First-principles data

- Al3B3N4As2 (space group Amm2): vdW-DF-cx (remark: doubtful: it includes the strain energy of another functional's geometry) E_form -0.23 eV/atom
- rhombohedral MgZnPbMnO₆ (space group No. 146): HSE06 (remark: doubtful: it includes the strain energy of another functional's geometry) E_form -1.56 eV/atom
- tetragonal Ba₂Sc₂Sn₂O (space group No. 139): LDA E_form -1.50 eV/atom
- orthorhombic HgSnBi₂ (space group No. 59): PBEsol E_form 0.03 eV/atom
- tetragonal Au₃Ge (space group No. 139): PET-OMat-S (machine-learned potential) E_form 0.03 eV/atom
- tetragonal Li₂TlGaSe₄ (space group No. 121): r2SCAN E_form -0.90 eV/atom
- tetragonal Cs₂NbBr₄I₂ (space group No. 139): r2SCAN E_form -1.55 eV/atom
- CaFeSi2O6 (space group C2/c), spins ferromagnetic: LAK (remark: doubtful: it includes the strain energy of another functional's geometry) E_form -2.86 eV/atom; vs experiment: CaFeSi2O6 (hedenbergite, C2/c): formation enthalpy -2838 kJ/mol, or -2.9413 eV/atom (298 K)
- orthorhombic Ru₄O₅ (space group No. 63): r2SCAN E_form -0.45 eV/atom
- B2 CoFe (space group Pm-3m): HSE06 (remark: doubtful: it includes the strain energy of another functional's geometry) E_form -0.41 eV/atom
- orthorhombic YRuAu (space group No. 74): PBEsol E_form -0.43 eV/atom
- Be8HfNb3 (space group Fmmm): r2SCAN+SOC E_form -0.21 eV/atom
- Ta6CuP2 (space group P-62m): r2SCAN E_form -0.39 eV/atom
- hexagonal Pd₂BiTe (space group No. 187): rVV10 E_form -0.30 eV/atom
- tetragonal LaMn₂In₂B (space group No. 123): PBEsol E_form -0.17 eV/atom
- hexagonal CoNiPd₂ (space group No. 187): PBEsol E_form 0.10 eV/atom
- monoclinic K₂CaTiSe₄ (space group No. 10): r2SCAN E_form -1.59 eV/atom
- monoclinic CsRbAgAs (space group No. 11): r2SCAN E_form -0.48 eV/atom
- tetragonal Ca₄AgO₅ (space group No. 87): HSE06 (remark: doubtful: it includes the strain energy of another functional's geometry) E_form -2.37 eV/atom
- rhombohedral Bi₂TeI (space group No. 166): LDA E_form -0.37 eV/atom
- rhombohedral Pb₇S₅Se₂ (space group No. 166): MS2 (remark: doubtful: it includes the strain energy of another functional's geometry) E_form -0.54 eV/atom
- orthorhombic Zn₅CdSiO₈ (space group No. 71): WC (remark: doubtful: it includes the strain energy of another functional's geometry) E_form -1.55 eV/atom
- Rb2CdTiO4 (space group I-4): r2SCAN E_form -2.25 eV/atom
- orthorhombic BaSrCdP₂ (space group No. 36): SevenNet-l3i5 (machine-learned potential) E_form -0.93 eV/atom
- LiZrPtGa (space group F-43m): HSE06 E_form -1.00 eV/atom
- rhombohedral RbK₄AuAs₂ (space group No. 166): r2SCAN E_form -0.57 eV/atom
- monoclinic Hg₃SeTe₂ (space group No. 9): r2SCAN E_form -0.20 eV/atom
- hexagonal ZnSc₂HfO₆ (space group No. 187): SevenNet-l3i5 (machine-learned potential) E_form -2.89 eV/atom
- orthorhombic In₂AsP (space group No. 44): HSE06 (remark: doubtful: it includes the strain energy of another functional's geometry) E_form -0.04 eV/atom
- tetragonal NiCo₂Ir₂ZnGa₂ (space group No. 99): BEEF-vdW E_form -0.19 eV/atom
- orthorhombic Ca₂CuO₃ (space group No. 71): vdW-DF2 (remark: doubtful: it includes the strain energy of another functional's geometry) E_form -2.51 eV/atom
- PbZn5Se2Te4 (space group P3m1): AM05 (remark: doubtful: it includes the strain energy of another functional's geometry) E_form -0.39 eV/atom